First-principles data

| Compound | Case | Method | Adsorption energy per adsorbate averaged over the adlayer, 6.0 per square nanometre, negative if bound [eV] | Adsorption energy per adsorbate averaged over the adlayer, 6.9 per square nanometre, negative if bound [eV] |
|---|---|---|---|---|
| an adlayer of PF3 on Rh(100) | 1.16 nm² cell | r2SCAN+rVV10//rev-vdW-DF2 | -2.01 | -1.75 |